Calculated properties

ErAs on α-Ga2O3(0001)
functional: r2SCAN
specific interfacial energy: -2.48 J m-2

Fe4Ni15Al (space group P4/mmm)
functional: r2SCAN + SOC
MAE density: -0.10 MJ/m³
anisotropy energy E_ani: -0.0078 meV per magnetic atom

Ge7Si9 (space group Pm), conduction-band electrons
functional: HSE06 + SOC
highest power factor normalised by the relaxation time at 600 K with a Seebeck coefficient of magnitude no less than 100 microvolts per K: 39 ×10¹⁰ W/(m K² s)

PbNi(SeO3)2 (space group Cmc21)
functional: r2SCAN+U
r.m.s. amplitude of vibration of selenium parallel to the a axis at 298 K: 0.083 Å
Se rms displacement from equilibrium along b, ⟨u_b²⟩^(1/2), at 298 K: 0.092 Å
square root of the c-axis mean-square displacement (MSD) of Se at 298 K: 0.085 Å
r.m.s. amplitude of vibration of oxygen parallel to the a axis at 298 K: 0.107 Å
O rms displacement from equilibrium along b, ⟨u_b²⟩^(1/2), at 298 K: 0.114 Å
square root of the c-axis mean-square displacement (MSD) of O at 298 K: 0.109 Å

ZrIrPtIn (space group I-4m2)
functional: r2SCAN
Ir-site Vzz: -14.4 ×10²¹ V/m²
EFG asymmetry parameter η at the Ir site: 0.00

MgFeP4O12 (space group C2/c), at 300 K
functional: r2SCAN+U
phonon frequency below which 90% of the heat is carried: 211 cm⁻¹

Y3NiRh2 (space group P-3m1)
functional: r2SCAN
universal anisotropy index A^U: 0.04

Mg3Al2Si3O12 (space group Ia-3d), at 300 K
functional: r2SCAN
phonon frequency below which 50% of the heat is carried: 78 cm⁻¹
phonon frequency below which 90% of the heat is carried: 451 cm⁻¹

CrCo (space group Pm-3m)
functional: r2SCAN
volume: 11.4 Å3/atom

La12GeSi5 (space group Immm)
functional: r2SCAN
Ge-site Vzz: 7.58 ×10²¹ V/m²
EFG asymmetry parameter η at the Ge site: 0.40
unsigned quadrupole coupling constant (QCC) of Ge: 35.9 MHz
highest Ge NQR frequency: 5.91 MHz

MgIr2Ga (space group P4/mmm), 193Ir Mössbauer spectroscopy
functional: r2SCAN
Ir quadrupole splitting: -0.58 mm/s
Ir-site Vzz: -3.70 ×10²¹ V/m²
EFG asymmetry parameter η at the Ir site: 0.32

MgRhF6 (space group P312)
functional: r2SCAN
per-axis rms displacement of Mg atoms from equilibrium at 0 K: 0.052 Å
per-axis rms displacement of Rh atoms from equilibrium at 0 K: 0.033 Å
per-axis rms displacement of F atoms from equilibrium at 0 K: 0.062 Å

FeIr3 (space group P63/mmc)
functional: r2SCAN
Ir-site Vzz: 1.82 ×10²¹ V/m²
EFG asymmetry parameter η at the Ir site: 0.68
unsigned quadrupole coupling constant (QCC) of Ir: 36.0 MHz
highest Ir NQR frequency: 19.3 MHz

Hg3BeTe4 (space group P-43m)
functional: r2SCAN+rVV10
Hg-site Vzz: 11.5 ×10²¹ V/m²
EFG asymmetry parameter η at the Hg site: 0.00
unsigned quadrupole coupling constant (QCC) of Hg: 108 MHz
highest Hg NQR frequency: 54.0 MHz

Ba4Bi2O (space group I4mm), F_{O} center, in the growth that favours it most
functional: r2SCAN+rVV10 with HSE06 band edges
defect formation enthalpy with the Fermi energy at midgap: -0.53 eV

CaPtGe2Si (space group I4mm)
functional: r2SCAN
Pt-site Vzz: -12.1 ×10²¹ V/m²
EFG asymmetry parameter η at the Pt site: 0.00

amorphous Al0.9Ta0.1O1.6 on 4H-SiC
functional: r2SCAN
remark: a learned potential made the glass
ρ (insulator): 3.754 g/cc
optical permittivity of the dielectric: 2.881

In2CrTe4 (space group P-3m1)
functional: r2SCAN+rVV10
shear modulus: 10.3 GPa
elastic modulus (E): 27.6 GPa
universal anisotropy index A^U: 2.4

orthorhombic Sb2Se3 (space group Pnma), F on Se's site, site 4c at 0.24 0.25 0.23
functional: HSE06
remark: The perfect crystal gains by a distortion that a defect or a carrier set off in another calculation, so it is probably unstable at 0 K, and these numbers are for the undistorted form
(-/+) thermodynamic transition level above the valence band edge: 0.61 eV
(-/+) thermodynamic transition level below the conduction band edge: 0.27 eV

Ca6PdAg (space group I4/mmm)
functional: r2SCAN
maximum ρλ over the transport axes: 40.2 ×10⁻¹⁶ Ω m²

amorphous Fe69Co18Y13
functional: r2SCAN
remark: a learned potential made the glass; the density missed its lab check
mean coordination by solid-angle shells: 12.325
mean bond length by solid-angle shells: 2.70 Å

Pd9PtAg2 (space group P4/mmm)
functional: r2SCAN + SOC
MAE density: -1.51 MJ/m³
anisotropy energy E_ani: -0.22 meV per magnetic atom

C22H13ClN2 (space group P-1)
functional: r2SCAN+rVV10 shifted to the HSE06 gap
Abbe number: 6.0

rhombohedral GeSb2Te4(0001)/cubic Cu3TaS4(110) interface
functional: r2SCAN+rVV10 with HSE06 band edges
remark: this method missed its lab check
CBM of GeSb2Te4 relative to Cu3TaS4: -2.06 eV

Tl2HfSe3 (space group P21/m), Hf vacancy
functional: HSE06
remark: further charges may be stable
(4-/0) thermodynamic transition level above the valence band edge: 0.22 eV
(4-/0) thermodynamic transition level below the conduction band edge: 0.80 eV

Cs2OsBr2Cl4 (space group I4/mmm)
functional: r2SCAN+rVV10
unsigned quadrupole coupling constant (QCC) of Os: 748 MHz
highest Os NQR frequency: 376 MHz
EFG asymmetry parameter η at the Br site: 0.27

NbVNiPt (space group Pmmm)
functional: r2SCAN
Pt-site Vzz: -10.0 ×10²¹ V/m²
EFG asymmetry parameter η at the Pt site: 0.32

Mg5Ir2Cu (space group Pbam), 193Ir Mössbauer spectroscopy
functional: r2SCAN
Ir quadrupole splitting: -0.23 mm/s
Ir-site Vzz: -1.35 ×10²¹ V/m²
EFG asymmetry parameter η at the Ir site: 0.80

NbV2Au2 (space group I4/mmm)
functional: r2SCAN + SOC
MAE density: 3.12 MJ/m³
anisotropy energy E_ani: 0.79 meV per magnetic atom

monolayer GeSe on Pt(110)
functional: r2SCAN+rVV10
remark: the sheet didn't stay whole
interlayer spacing at the contact: 1.655 Å

Ru5Pt4 (space group I4/mmm)
functional: r2SCAN
Pt-site Vzz: -2.38 ×10²¹ V/m²
EFG asymmetry parameter η at the Pt site: 0.96

SrZr6O2F22 (space group P63mc), Nb on Zr's site, site 6c at 0.17 0.83 0.38
functional: HSE06
remark: The perfect crystal gains by a distortion that a defect or a carrier set off in another calculation, so it is probably unstable at 0 K, and these numbers are for the undistorted form
(-/0) thermodynamic transition level above the valence band edge: 5.81 eV
(-/0) thermodynamic transition level below the conduction band edge: 0.97 eV